Formula  Space group  Functional  Remark  E$_{f}$ [eV per atom]  experimental value
trigonal Mg$_{3}$Hg$_{3}$Se$_{5}$Te  P3m1  PET-OMat-S (machine-learned potential)  -  -0.69  -
triclinic C$_{8}$H$_{9}$BrN$_{2}$O$_{3}$  P$\bar{1}$  r2SCAN+D4  -  -0.38  -
cubic intermetallic V$_{3}$W$_{5}$  Im$\bar{3}$m  DFT (PBEsol)  -  -0.08  -
orthorhombic Al$_{3}$B$_{2}$As$_{5}$  Imm2  PET-OMAD-S (machine-learned potential)  -  -0.12  -
hexagonal intermetallic Ta$_{4}$Ni$_{3}$  P6/mmm  DFT (PBEsol)  -  -0.23  -
rhombohedral Al$_{7}$P$_{2}$As$_{3}$Sb$_{2}$  R3m  r2SCAN meta-GGA  -  -0.50  -
orthorhombic Hf$_{6}$AlGaN$_{2}$ (hafnium aluminum gallium nitride)  Amm2  MS1  doubtful: it includes the strain energy of another functional's geometry  -1.01  -
cubic intermetallic KBaHgBi  F$\bar{4}$3m  r2SCAN meta-GGA  -  -0.76  -
monoclinic C$_{10}$H$_{10}$Cl$_{4}$N$_{2}$Pt  C2/m  HSE06+D3(BJ)  -  -0.23  -
TiGeSe4O12  P-1  MACE-MPA-0 (machine-learned potential)  -  -1.46  -
triclinic C$_{10}$H$_{8}$Br$_{2}$I$_{2}$Sb$_{2}$Pt  P$\bar{1}$  PET-MAD-S 1.6 (machine-learned potential)  doubtful: it includes the strain energy of another functional's geometry  0.04  -
orthorhombic TlInCuCl$_{2}$Br$_{2}$  Cmcm  DFT (PBEsol)  -  -0.72  -
cubic KHgBr$_{3}$ (potassium mercury bromide)  Pm$\bar{3}$m  SCAN  doubtful: it includes the strain energy of another functional's geometry  -1.16  KHgBr3 (phase not stated): formation enthalpy -550.2 kJ/mol
monoclinic HgN$_{2}$ (mercury nitride)  C2/m  RPA@r2SCAN  -  0.05  -
MgCuSn2Sb4  I-4  AM05  doubtful: it includes the strain energy of another functional's geometry  0.02  -
rhombohedral RbNbO$_{3}$ (rubidium niobate)  R3m  r2SCAN+D3(BJ)-ATM  -  -2.73  -